DFT results

formula & symmetry & system & functional & D(E) averaged from about 0.4 eV below to about 0.4 eV above E$_F$ [states/eV per atom] \\
\hline
CaF2-type CoSi$_2$ & - & Si-site Na (Na$_{\mathrm{Si}}$), substitution level 1/16 & vdW-DF3-opt2 & 0.438 \\
Ti15RhAl8C8 & P3m1 & - & MS-PBEl & 0.449 \\